Calculated properties

Formula	Case	Theory	Remark	Rate coefficient for ionization by electron impact (Maxwell–Boltzmann distribution, k_BT_e = 2 eV) [m³/s]	Rate coefficient for ionization by electron impact (Maxwell–Boltzmann distribution, k_BT_e = 3 eV) [m³/s]	Rate coefficient for ionization by electron impact (Maxwell–Boltzmann distribution, k_BT_e = 5 eV) [m³/s]	Rate coefficient for ionization by electron impact (Maxwell–Boltzmann distribution, k_BT_e = 10 eV) [m³/s]
gaseous Si(NMe2)	name: (dimethylamido)silicon	binary-encounter-Bethe (BEB) theory on G0W0 levels//ωB97X-D3(BJ)	not checked against measurements	1.2e-15	5.7e-15	2.6e-14	1e-13
gaseous PdO	name: palladium monoxide	binary-encounter-Bethe (BEB) theory on G0W0 levels//ωB97X-D3(BJ)	not checked against measurements	3.5e-16	2.5e-15	1.4e-14	6.5e-14
gaseous W(PF3)2	name: bis(trifluorophosphine)tungsten	binary-encounter-Bethe (BEB) theory on G0W0 levels//ωB97X-D3(BJ)	not checked against measurements	1.2e-15	6.3e-15	3e-14	1.3e-13
gaseous PEt2	name: diethylphosphorus	binary-encounter-Bethe (BEB) theory on G0W0 levels//ωB97X-D3(BJ)	not checked against measurements	6e-16	4.2e-15	2.5e-14	1.2e-13
gaseous Rh(C2H4)2	name: bis(ethylene)rhodium	binary-encounter-Bethe (BEB) theory on G0W0 levels//ωB97X-D3(BJ)	not checked against measurements	1.7e-15	9e-15	4.2e-14	1.7e-13
gaseous AlH(nBu)	name: butylhydridoaluminium	binary-encounter-Bethe (BEB) theory on G0W0 levels//ωB97X-D3(BJ)	not checked against measurements	8.7e-16	5.2e-15	2.8e-14	1.3e-13
gaseous BMeI	name: iodo(methyl)boron	binary-encounter-Bethe (BEB) theory on G0W0 levels//ωB97X-D3(BJ)	not checked against measurements	5.8e-16	3.8e-15	2.1e-14	9.2e-14
gaseous AsF4	name: arsenic tetrafluoride	binary-encounter-Bethe (BEB) theory on G0W0 levels//ωB97X-D3(BJ)	not checked against measurements	2.3e-17	3.4e-16	3.9e-15	3.1e-14
gaseous HfF2(NH2)	name: amidodifluorohafnium	binary-encounter-Bethe (BEB) theory on G0W0 levels//ωB97X-D3(BJ)	not checked against measurements	5.4e-16	2.9e-15	1.5e-14	6.7e-14
gaseous BF3(SMe2)	name: (dimethyl sulfide)trifluoroboron	binary-encounter-Bethe (BEB) theory on G0W0 levels//ωB97X-D3(BJ)	not checked against measurements	1.2e-16	1.3e-15	1.2e-14	7.6e-14
gaseous Pd(OH)(dmap)	name: (1-dimethylamino-2-propoxo)(hydroxo)palladium	binary-encounter-Bethe (BEB) theory on Hartree-Fock orbitals with an ωB97M-V threshold	not checked against measurements	5e-16	3.8e-15	2.5e-14	1.4e-13
gaseous TMDSO	name: 1,1,3,3-tetramethyldisiloxane	binary-encounter-Bethe (BEB) theory on G0W0 levels//ωB97X-D3(BJ)	not checked against measurements	3.5e-16	3.4e-15	2.6e-14	1.4e-13
gaseous W(OH)	name: hydroxotungsten	binary-encounter-Bethe (BEB) theory on G0W0 levels//ωB97X-D3(BJ)	not checked against measurements; a ground state's spin is unsure	1.4e-15	6.8e-15	2.7e-14	9.4e-14
gaseous MoFCl4	name: tetrachlorofluoromolybdenum	binary-encounter-Bethe (BEB) theory on G0W0 levels//ωB97X-D3(BJ)	not checked against measurements	3.3e-16	3.2e-15	2.4e-14	1.3e-13
gaseous SbOBr	name: bromooxoantimony	binary-encounter-Bethe (BEB) theory on G0W0 levels//ωB97X-D3(BJ)	not checked against measurements	3.1e-16	2.6e-15	1.6e-14	7.9e-14
gaseous Ru(EtCp)	name: (ethylcyclopentadienyl)ruthenium	binary-encounter-Bethe (BEB) theory on G0W0 levels//ωB97X-D3(BJ)	not checked against measurements	3.3e-15	1.5e-14	6.2e-14	2.4e-13